{"formula": "bare W(110) substrate", "case": "ordered monolayer of C6H6O (R-OH → RO* + ½ H2, R = phenyl), grafting density 3.54 molecules/nm², 1 per simulation cell", "xc": "optB88-vdW on rev-vdW-DF2 geometries", "remark": "not checked against measurements", "energy of reaction per attached molecule starting from the unfunctionalised substrate and the gas (negative if downhill) [eV]": -1.79}
{"formula": "second transition state in the aqueous cleavage of the Si-N bond of Si(OPO(OH)2)(OH)2-NHSiH3 (a cluster model of nitride in phosphoric acid) by H2PO4⁻", "case": "3 further explicit waters, etchant at 1 mol/L, associative path; at this point: Si-N breaks", "xc": "ωB97M-V/SMD//B3LYP-D4", "Si-N WBO (bond to leaving group)": 0.13, "partial charge on the central Si from IAO population analysis [e]": 1.92, "partial charge on the leaving nitrogen from intrinsic atomic orbital analysis [e]": -0.99}
{"formula": "gaseous SeO", "case": "name: selenium monoxide", "xc": "G0W0@ωB97X-D3(BJ)//ωB97X-D3(BJ)", "remark": "not checked against measurements", "electron binding energy of occupied level 7, numbered downward from the highest with degenerate levels taken together [eV]": 22.0, "electron binding energy of occupied level 8, numbered downward from the highest with degenerate levels taken together [eV]": 30.1, "electron binding energy of occupied level 9, numbered downward from the highest with degenerate levels taken together [eV]": 31.6}
{"formula": "step Ir(CH2CHCH2)3* + O* → Ir(CH2CHCH2)2* + CH2CH(CH2)O* on Ir(211) with a preadsorbed O coverage of 7.7 nm⁻²", "case": "lateral cell area: 1.82 nm²", "xc": "rev-vdW-DF2", "remark": "this method missed its lab check on clean surfaces' barriers; the barrier may be too low, as DFT didn't follow the whole path; DFT didn't follow the whole path", "barrier height from the separately adsorbed reactants [eV]": 2.79}
{"formula": "reaction TaH(Cp)* → TaH* + (Cp)* on N-terminated ε-TaN(10-11)", "xc": "RPBE//rev-vdW-DF2", "remark": "this method puts whole depositions too far uphill", "reaction energy E_rxn, non-interacting separate adsorbates [eV]": 1.81}
{"formula": "Si-O bond breaking by acid hydrolysis (H3O⁺, aqueous) in the SiF3-OSi(OH)3 cluster model of SiO2", "case": "extra explicit waters: 4, etchant: 1 M, mechanism: associative", "xc": "ωB97M-V/SMD//B3LYP-D4", "remark": "this method missed its lab check; probably too high, as the hydronium must stay beside the bond", "ΔE‡_elec(gas) contribution to ΔG‡ (25 °C) [kJ mol⁻¹]": 45.0, "ΔΔG‡_solv (continuum model, 25 °C) [kJ mol⁻¹]": -65.5, "zero-point component ΔE_ZPE of the Gibbs activation energy at 25 °C [kJ mol⁻¹]": 8.4, "thermal contribution to the activation enthalpy (excluding zero-point energy) at 25 °C [kJ mol⁻¹]": -7.4, "entropy term (-TΔS) of the free energy barrier at 25 °C [kJ mol⁻¹]": 70.4}
{"formula": "ZnO", "sg": "P63mc", "case": "wurtzite structure, under a constant hydrostatic tension of 2 GPa, in tension along [0001], other stresses relaxed, stress and strain counted from the hydrostatic state", "xc": "DFT-r2SCAN", "true tensile stress σ at ε = 1% [GPa]": 1.48, "true tensile stress σ at ε = 2.5% [GPa]": 4.01, "true tensile stress σ at ε = 5% [GPa]": 8.34, "true tensile stress σ at ε = 7.5% [GPa]": 13.0, "true tensile stress σ at ε = 10% [GPa]": 17.7, "true tensile stress σ at ε = 12.5% [GPa]": 22.0}
{"formula": "4H-silicon carbide", "sg": "P63mc, no. 186", "case": "Si-site B adjacent to C-site F (B_Si–F_C), 4H polytype, charge +1, spin 1/2, on the hexagonal site of Si and the quasi-cubic site of C, about C1 symmetry, nucleus: B with 3 C at 1.63 to 1.64 Å, part of the defect, 3.68 Å from the atom with the most spin", "xc": "DFT-HSE06", "remark": "this charge is never the stable one; in a test radical the isotropic part was over 25% off the all-electron value", "smallest-magnitude ¹¹B A-tensor principal component [MHz]": 2.30, "principal ¹¹B hyperfine coupling constant with the second-largest absolute value [MHz]": 2.62, "largest-magnitude principal value of the ¹¹B hyperfine tensor [MHz]": 11.4, "core polarisation term of the ¹¹B isotropic HFCC [MHz]": -3.60}
{"formula": "bare α-Al2O3(0001)", "case": "etch step PF3(g) → F (on 1 Al) + PF2 (on 1 Al and 1 O), with the surface's Al-O parted (PF3 breaking its P-F bond), 1.37 nm² cell", "xc": "r2SCAN+rVV10", "ΔZPE‡ (relative to the adsorbed state) [eV]": -0.02, "vibrational zero-point correction to the saddle-point energy relative to the infinitely separated reactants [eV]": 0.00, "ΔZPE for reactant adsorption [eV]": 0.02, "vibrational zero-point correction to the product energy with respect to the infinitely separated reactants [eV]": 0.01}
{"formula": "substitutional Ta at the W site in a freestanding 2H-WS2 monolayer under a compressive biaxial strain of 2%", "xc": "DFT-HSE06", "remark": "such sites, shapes and spins missed their lab check", "total magnetic moment (spin only) in charge state 0 [Bohr magnetons]": 1, "distance from Ta to the nearest S atom, charge state q = 0 [Å]": 2.41, "q_Bader(Ta), charge state 0 [e]": 1.83, "total magnetic moment (spin only) in charge state -1 [Bohr magnetons]": 0.0, "distance from Ta to the nearest S atom, charge state q = -1 [Å]": 2.42, "q_Bader(Ta), charge state -1 [e]": 1.81}
{"formula": "aluminum nitride", "case": "Al-site Hf adjacent to Al-site Ti (Hf_Al–Ti_Al), charge 0, spin 1, about C1 symmetry, nucleus: Al with 4 N at 1.85 to 1.90 Å, 3.15 Å from the atom with the most spin", "xc": "DFT-HSE06", "quadrupole coupling constant CQ(²⁷Al) [MHz]": 2.68, "asymmetry parameter of the electric-field-gradient (EFG) tensor": 0.76, "spin-up minus spin-down electron count in the atom's Voronoi cell [electrons]": 0.010, "atomic s spin population ρs (PAW sphere) [electrons]": 0.004, "integrated p spin density inside the atomic PAW sphere [electrons]": 0.005, "d contribution to the site's PAW-sphere spin magnetisation [electrons]": 0.001}
{"formula": "reaction SiH2Cl2* → SiH2Cl* + Cl* on Si-terminated PtSi(011) (axes b < a < c) precovered with 17.7 Pt per nm²", "case": "lateral cell area: 1.58 nm²", "xc": "rev-vdW-DF2", "remark": "this method missed its lab check on clean surfaces' barriers; an adsorbed state may be short-lived; the path may rise further; only an estimate, as no saddle converged; further bonds break past the saddle", "reverse reaction barrier with respect to separately adsorbed products [eV]": 0.87}
{"formula": "single In adatom at an A step (with a square microfacet) of Ru(0001)", "xc": "DFT-PBEsol", "nearest-neighbor Ru distance at the step foot [Å]": 2.77, "q_Bader at the step foot [e]": 0.34, "absolute Hirshfeld spin magnetic moment at the base of the step [Bohr magnetons]": 0.00}
{"formula": "the aqueous cleavage of the Si-Si bond of SiF3-Si(GeH3)3 (a cluster model of SiGe) by OH⁻", "case": "3 further explicit waters, etchant at 1 mol/L, associative path", "xc": "ωB97M-V/SMD//B3LYP-D4", "remark": "this method missed its lab check", "Gibbs free energy barrier at 25 °C (largest rise from the reactants or any preceding minimum) [kJ mol⁻¹]": 49.0, "log10 of the Eyring rate constant per bond (s⁻¹) at 25 °C and 1 M etchant": 4.2}
{"formula": "the transition state of the gas-phase silylation Ru(Me-amd)2(CO)2 + SiH2Cl2 → Ru(Me-amd)(SiHCl2)(CO)2 + HMe-amd", "case": "singlet path; HMe-amd: N,N'-dimethylacetamidine, Me-amd: N,N'-dimethylacetamidinate", "xc": "ωB97X-D3(BJ)", "d(Ru–N) of the breaking bond [Å]": 2.07, "breaking-bond Ru-N MBO": 0.75, "d(H–Si) of the breaking bond [Å]": 1.68, "breaking-bond H-Si MBO": 0.41, "length of the developing ruthenium–silicon bond [Å]": 2.47, "MBO(Ru···Si) for the bond being formed": 0.53}
{"formula": "monoclinic HfO2", "sg": "P21/c", "case": "Ca on Hf's site next to S on O's site, charge -1, spin 1/2, on the O site with 3 Hf at a mean 2.08 Å, about C1 symmetry, nucleus: Hf with 7 O at 2.05 to 2.25 Å and 1 S at 2.75 Å, 2.75 Å from the atom with the most spin", "xc": "DFT-HSE06", "remark": "this charge is never the stable one; the isotropic part lacks core polarization", "¹⁷⁷Hf A-tensor eigenvalue of smallest magnitude [MHz]": -10.5, "¹⁷⁷Hf HFC principal value Aii (second largest in magnitude) [MHz]": -11.1, "largest-magnitude principal value of the ¹⁷⁷Hf hyperfine tensor [MHz]": -11.7}
{"formula": "a-In–Ga–Zn–O with cation ratio In:Ga:Zn = 5:1:3", "case": "O atom (bonded to 3 In and 1 Zn at 2.01 to 2.27 Å), defect-free quenched configuration #6", "xc": "HSE06 on r2SCAN geometries", "remark": "such values missed their lab check; a learned potential made the glass", "¹⁷O quadrupolar coupling constant C_Q [MHz]": -2.93}
{"formula": "splitting of adsorbed AlI3 into adsorbed AlI2 and one iodine adatom on Al-terminated Al3Ti(110) with aluminum predeposited at an areal density of 17.1 atoms/nm²", "case": "lateral cell area: 1.4 nm²", "xc": "rev-vdW-DF2", "remark": "this method missed its lab check on clean surfaces' barriers; the surface itself rearranges; the top lies below the separated reactants or products", "forward barrier Ea,fwd, referenced to the adsorbed reactant [eV]": -0.02}
{"formula": "tungsten semicarbide", "sg": "P-31m, no. 162", "case": "Mn in an interstitial position (Mn_i)", "xc": "DFT-r2SCAN", "remark": "not checked against measurements", "heat of solution of Mn from bulk manganese [eV]": 3.92}
{"formula": "2H-MoS2 (P63/mmc) substitutionally doped with ruthenium to 7.7×10²⁰ cm⁻³ (4.17% of the molybdenum sites)", "case": "bulk layered material, dopants in the neutral charge state, periodically repeated, pristine-host r2SCAN+rVV10 cell, C2v (mm2) point symmetry at the dopant site, without SOC", "xc": "TASK on r2SCAN+rVV10 geometries", "remark": "not checked against measurements; another form is close in energy, and other methods may prefer it; the valence band edge is ill-defined", "centre of the Ru d level in the conduction band measured from the top of the valence band [eV]": 1.26, "energy above the valence band edge of the bottom of the conduction-band Ru d level [eV]": 0.97, "high-energy edge of the ruthenium d level in the conduction band, measured from the top of the valence band [eV]": 1.44, "filling factor of the Ru d level inside the conduction band (CB) [%]": 0.0, "percentage ruthenium character of the resonant Ru d level in the conduction band [%]": 34}
{"formula": "(-111)-oriented β-ZrF4 surface", "case": "reaction ZrH2* + F* + H2(g) → ZrH3* + HF(g) at a top Zr atom (originally bonded to 6 F), A = 1.80 nm² per surface cell", "xc": "rev-vdW-DF2//r2SCAN+rVV10", "remark": "not checked against measurements", "ΔE_uptake of the ligand [eV]": 1.93}
{"formula": "Al0.75Sc0.25N:Zn,Ti (8.33 and 8.33 cat%, respectively), layered hexagonal structure with the layers fixed flat", "case": "relaxed lattice parameters and positions (zero stress), one Al28Sc12Ti4Zn4N48 SQS, no configurational averaging", "xc": "r2SCAN+rVV10", "volume per cation [Å³]": 21.76, "c/a": 1.259}
{"formula": "gaseous Se(OSiMe3)", "case": "name: (trimethylsiloxo)selenium", "xc": "ωB97M-V//ωB97X-D3(BJ)", "remark": "not checked against measurements", "AIE [eV]": 8.06}
{"formula": "B(OH)2-OSi(OH)3 + HF reaction in water (B–O cleavage, borosilicate glass cluster model)", "case": "extra explicit waters: 2, etchant: 1 M, mechanism: associative", "xc": "PBE0-D3(BJ)/SMD//B3LYP-D4", "remark": "this method missed its lab check; the change with temperature is unreliable", "log10 of the Eyring rate constant per bond (s⁻¹) at 80 °C and 1 M etchant": 2.7}
{"formula": "hexagonal boron nitride", "case": "N-site O adjacent to B-site Si (O_N–Si_B), at the measured lattice, charge +1, spin 1/2, about Cs symmetry, nucleus: Si with 2 N at 1.68 Å and 1 O at 1.75 Å, part of the defect and with the most spin", "xc": "DD-PBE0 on HSE06 geometries", "remark": "the isotropic part lacks core polarization", "isotropic hyperfine constant a(²⁹Si) [MHz]": -1097, "axial component b of the ²⁹Si hyperfine tensor (A∥ = a + 2b) [MHz]": -62.7}
{"formula": "reaction Sn(CH3)2(OH)-OSn(OH)2CH3 + HF (aqueous Sn–O cleavage, tin-oxo resist cluster model)", "case": "3 additional explicit waters, etchant concentration 1 mol/L, via initial coordination of the entering group to the metal", "xc": "ωB97M-V/C-PCM//B3LYP-D4", "remark": "this method missed its lab check; includes the metal's uptake of water; the metal may hold too few waters; forms with a further bridge, which can be much lower, were left out", "relative Gibbs energy of the pre-reactive complex (25 °C, separated reactants as zero) [kJ mol⁻¹]": -24.0, "free energy of activation from the separated reactants to the first transition state at 25 °C (Sn–F bond formation with 3 hydrogen transfers) [kJ mol⁻¹]": -6.3, "Gibbs free energy of the first intermediate (bond intact, new non-water ligand on the metal) relative to the separated reactants at 25 °C [kJ mol⁻¹]": -46.1, "G(TS2, 2 H transfers) − G(separated reactants) at 25 °C [kJ mol⁻¹]": -12.3, "relative Gibbs energy ΔG of INT2 (bond uncleaved, incoming non-water group bound to the metal, 25 °C, separated reactants as zero) [kJ mol⁻¹]": -43.4, "Gibbs free energy of the product complex relative to the separated reactants at 25 °C [kJ mol⁻¹]": -33.7}
{"formula": "6-cation-layer rutile (P42/mnm) GeO2(110) slab in vacuum", "case": "2×1 cell, bare, 2 Al on Ge sites and 1 O vacancy per 36 Å² cell, dopants in the outermost cation layer", "xc": "r2SCAN+rVV10", "remark": "not checked against measurements", "solution energy (taking up corundum and giving off rutile GeO2) [eV per Al]": 0.242, "dopant-induced shift in the vacuum-level step ΔE_vac (dopant side minus far side) [eV]": -0.73}
{"formula": "cyclo[C(CH3)N(CH3)SiH2N(CH3)]* → cyclo[C(CH3)N(CH3)SiHN(CH3)]* + H* on the Ni/Si-terminated NiSi(010) surface (axes b < a < c)", "xc": "harmonic transition-state theory on rev-vdW-DF2", "remark": "this method missed its lab check on barriers", "log10 of the forward rate constant in s⁻¹ at 200 °C": 10.8, "log10 of the forward rate constant in s⁻¹ at 300 °C": 11.3, "log10 of the forward rate constant in s⁻¹ at 400 °C": 11.6, "lg(k_rev/s⁻¹) at 300 °C, site-normalised, unit coverages": 8.4}
{"formula": "amorphous In-Ga-Zn oxide (In:Ga:Zn = 3:2:1)", "case": "O atom (bonded to 3 In and 1 Zn; 3.44 Å from the defect) at an O vacancy with one H 2.8 Å away (charge -1; as H on metal; the missing O was bonded to 4 In; the metals nearest to the vacant site are In at 1.7 Å, In at 2.0 Å, In at 2.2 Å, In at 2.4 Å and Ga at 3.4 Å)", "xc": "HSE06 on r2SCAN geometries", "remark": "such values missed their lab check; a learned potential made the glass; it may ionize in a larger cell; metals trap two of the electrons, and in HSE06 such forms are almost never as stable as charge +1", "¹⁷O quadrupolar coupling constant C_Q [MHz]": 2.52}
{"formula": "MoF6 adsorbed on bare TiN(111), ending in Ti", "case": "coverage 1.08 per nm², reacted: split into MoF2 (on Ti) and 4 × F (on Ti), 4 Mo-F bonds opened", "xc": "rev-vdW-DF2", "remark": "the same calculation in r2SCAN+rVV10 missed its lab check; other products may be lower", "reactive adsorption energy from the gas (negative if exothermic) [eV]": -11.54}
{"formula": "zinc-blende GaP", "sg": "F-43m", "case": "Mo on Ga's site, in its lowest form at each charge", "xc": "DFT-HSE06", "remark": "not checked against measurements", "acceptor level (−/0) above Ev [eV]": 1.46, "pressure coefficient of the (0/-1) charge transition level with respect to the valence band edge [meV/GPa]": -7, "pressure coefficient of EC − ε(0/-1) [meV/GPa]": -13}
{"formula": "the aqueous cleavage of the Si-N bond of Si(NH2)(OH)2-N(SiH3)2 (a cluster model of silicon nitride) by two HF", "case": "3 further explicit waters, etchant at 1 mol/L, its parts already together, associative path", "xc": "r2SCAN-D4/SMD//B3LYP-D4", "remark": "this method missed its lab check; the change with temperature is unreliable; probably overstates the barrier, as another protonated group would leave first; ωB97M-V's Si-N barriers are far below those from measured etch rates", "per-bond log10 TST rate (rate in s⁻¹) for 1 M preassociated etchant at T = 80 °C": 8.3}